{"compound": "fourfold-coordinated vacancy adjacent to one Y dopant in polar HfO₂ at Δμ(O) = −2 eV", "method": "VASP (HSE06 single points, Freysoldt)", "depth of the first electron [eV]": 2.32, "optical depth of the first electron [eV]": 3.64, "correlation energy U [eV]": 0.378}